At the rev-vdW-DF2 level, the transition state for diffusion of P into the Si-terminated IrSi(011) surface (axes b < a < c, 1.3 P atoms/nm², between its most stable site on the surface and that up to 2.15 Å deep) (remark: the saddle leads to a state with a displaced host atom) shows a perpendicular height of phosphorus measured from the outermost atoms of the clean surface of -0.46 angstrom, a P–Ir NN distance of 2.14 angstrom, a P–Si NN distance of 2.28 angstrom and a net Bader charge of P of -0.08 e.